| Compound | System | Theory | Remark | Formation energy relative to 0.5 perovskite SrTiO3 + 0.5 perovskite BiScO3 [meV per formula unit] |
|---|---|---|---|---|
| SrTiO3 (perovskite, 8 f.u. cell, 4 Bi in place of Sr, 4 Sc in place of Ti) | single quasirandom configuration, fully relaxed at zero pressure | HSE06 on r²SCAN+rVV10 geometries | not checked against measurements | 87.4 |